DFT results

FeB2O4 in P-1 by hybrid DFT (HSE06) → computed electronic band gap 4.0 eV
LiSr$_2$CeTe$_4$ in #10 by hybrid DFT (HSE06) → computed electronic band gap 1.6 eV
GdTeAt in #59 by hybrid DFT (HSE06) → computed electronic band gap 2.0 eV
HfTaSn in #139 by DFT (r2SCAN) → computed electronic band gap 0.0 eV
Tl2BeSnTe4 in I-42m by hybrid DFT (HSE06) → computed electronic band gap 0.9 eV
Sr$_4$AsI$_5$ in #12 by hybrid DFT (HSE06) → computed electronic band gap 2.6 eV
BaLa$_2$(Te$_3$O$_8$)(TeO$_3$)$_2$ in #15 by hybrid DFT (HSE06) → computed electronic band gap 4.5 eV
Na$_2$TlAcBr$_6$ in #146 by r2SCAN+rVV10 → computed electronic band gap 4.4 eV
AcPuTe2 in R-3m by r2SCAN+rVV10 → computed electronic band gap 0.0 eV
Cs$_4$RhO$_5$ in #79 by DFT (r2SCAN) → computed electronic band gap 1.2 eV
CaBiFe$_2$O$_6$ in #107 by hybrid DFT (HSE06) → computed electronic band gap 0.0 eV
Nb2CSeS in P3m1 by hybrid DFT (HSE06) → computed electronic band gap 0.0 eV
Sr$_3$Au$_9$Sn$_2$ in #71 by DFT (r2SCAN) → computed electronic band gap 0.0 eV
BaSrNi$_3$ in #156 by r2SCAN+rVV10 → computed electronic band gap 0.0 eV
Au$_3$SbTe in #160 by r2SCAN+rVV10 → computed electronic band gap 0.0 eV
ZnGeAsP in #160 by hybrid DFT (HSE06) → computed electronic band gap 0.0 eV